First-principles data

Formula  Space group  Functional  Result
Tl2KSbBr6  R3  r2SCAN+rVV10  energy of formation -1.01 eV/atom
Ga12MnLa4  Im-3m  r2SCAN  electrons per atom (filled shells, Ga 4s) 1.1; band centre from the Fermi level (filled shells, Ga 4s) -5.86 eV; electrons per atom (filled shells, Ga 4p) 2.0; band centre from the Fermi level (filled shells, Ga 4p) -2.89 eV
Ti(HPO3)2  P-3  r2SCAN+U+rVV10 shifted to the HSE06 gap  refractive index at long wavelengths 1.81; electronic permittivity 3.29; refractive index at 589 nm 1.86; birefringence at long wavelengths 0.086; birefringence at 589 nm 0.095; Abbe number 27
GeOSe  Cc  r2SCAN  nearest neighbours (Ge–O) 1.76 Å; nearest neighbours (Ge–Se) 2.34 Å
Mn3CoN4  I-42m  HSE06  calculated gap of one spin 2.88 eV
PbGeO3 (lead metagermanate)  R-3  r2SCAN  electron mass (in the ab plane) 0.68 m_e; electron mass (along c) 0.52 m_e
Yb3Co2H12  P-3m1  r2SCAN  site moments (Co) -0.12 μB
Fe3Mn3Te2O16  P1  r2SCAN+U  electron density of states mass 2.5 m_e; effective density of conduction states at 300 K 1e+20 per cm³; distance to the next conduction band of its spin 0.64 eV; distance to the conduction bottom of the other spin 0.03 eV; hole mass 4.6 m_e; hole density of states mass 6.7 m_e
LaRuRhSi2  I-4m2  r2SCAN  field gradient Vzz (Si) 2.54 ×10²¹ V/m²; field gradient's asymmetry (Si) 0.55
Na2Rb2SI2  I4/mmm  r2SCAN+rVV10  electrons per atom (filled shells, Rb 4p) 6.0; band centre from the valence band top (filled shells, Rb 4p) -10.72 eV; electrons per atom (filled shells, S 3p) 5.4; band centre from the valence band top (filled shells, S 3p) -0.31 eV; electrons per atom (filled shells, I 5p) 5.7; band centre from the valence band top (filled shells, I 5p) -2.02 eV
RhRu2Zr4  R-3m  r2SCAN  states at the Fermi level 0.47 per eV per atom
Ce2Ni7-type Co7Th2  -  r2SCAN  magnetisation 0.72 T; spin polarisation at Fermi level -60 %
PdYF6  P-1  r2SCAN  energy above hull 108 meV/atom; cohesive energy 4.56 eV/atom; density 4.33 g/cm³
SnRh4La2As3  P-4m2  r2SCAN  states at the Fermi level per eV per atom of its element (La 5d) 0.74; states at the Fermi level per eV per atom of its element (La 4f) 0.11; states at the Fermi level per eV per atom of its element (Rh 4d) 0.84; states at the Fermi level per eV per atom of its element (Sn 5s) 0.10; states at the Fermi level per eV per atom of its element (Sn 5p) 0.39; states at the Fermi level per eV per atom of its element (As 4s) 0.045
InCoY2  P4/mmm  r2SCAN  magnetisation 0.13 T; spin polarisation at Fermi level -3 %
Sn3V4Nb2C3  C2/c  r2SCAN  states at the Fermi level per eV per atom of its element (Nb 4d) 0.57; states at the Fermi level per eV per atom of its element (V 3d) 1.01; states at the Fermi level per eV per atom of its element (Sn 5s) 0.032; states at the Fermi level per eV per atom of its element (Sn 5p) 0.18; states at the Fermi level per eV per atom of its element (C 2p) 0.074